{"compound": "GeSiCSn", "space_group": "P3m1", "method": "DFT-PBEsol", "energy of formation [eV/atom]": 0.38}
{"compound": "Ti₂RhZn", "space_group": "Fm3̄m", "method": "DFT-r2SCAN", "energy of formation [eV/atom]": -0.45}
{"compound": "TaMoPd2", "space_group": "Cmmm", "method": "DFT-PBEsol", "energy of formation [eV/atom]": -0.19}
{"compound": "V₃In", "space_group": "Pm3̄n", "method": "vdW-DF-C09", "energy of formation [eV/atom]": 0.17}
{"compound": "InAsSb₂Se₂Te₄", "space_group": "Pm", "method": "DFT (LDA)", "remark": "doubtful: it includes the strain energy of another functional's geometry", "energy of formation [eV/atom]": -0.14}
{"compound": "Pd₂AuAgSn", "space_group": "P3m1", "method": "r²SCAN-L", "energy of formation [eV/atom]": -0.18}
{"compound": "Rh₂IrAl₃", "space_group": "P4/mmm", "method": "LAK", "energy of formation [eV/atom]": -1.12}
{"compound": "CuNiSn₄", "space_group": "R3̄m", "method": "DFT-HSE06", "energy of formation [eV/atom]": -0.06}
{"compound": "Ta2SiC", "space_group": "P63/mmc", "method": "DFT-HSE06", "energy of formation [eV/atom]": -0.64}
{"compound": "Mo₆GeSi₂", "space_group": "P6̄2m", "method": "DFT-HSE06", "energy of formation [eV/atom]": -0.14}
{"compound": "ordered Zr₂CTe₀.₅Se₀.₅", "space_group": "P6̄m2", "method": "AM05", "energy of formation [eV/atom]": -1.14}
{"compound": "PtCl2Br2", "space_group": "P2/m", "method": "RPA@r²SCAN", "remark": "doubtful: it includes the strain energy of another functional's geometry", "energy of formation [eV/atom]": -0.41}